| formula | space group | system | functional | result |
|---|---|---|---|---|
| AgCu9 | C2/m | (100) surface, 8.1 Å film | PET-MAD-S 1.6 (machine-learned potential) | γ_surf 1.8 J m-2 |
| trigonal TaNbC2 | P-3m1 | point defect B_C (next to 4 Nb and 1 Ta), 1 in 16 | SevenNet-l3i5 (machine-learned potential) | substitution energy 0.9 eV |
| monoclinic Ba2SiO4 | P2_1/m | point defect B_Si, 1 in 8 | r²SCAN | cell spin magnetic moment 1 Bohr magnetons; maximum site-projected spin moment 0.472 Bohr magnetons |
| tetragonal Mn2FeAl3 | P4/mmm | - | LDA | density of states within about 0.2 eV of the Fermi energy 0.739 states/eV per atom; spin polarisation near the Fermi level -36.21 %; maximum site-projected spin moment 2.222 Bohr magnetons |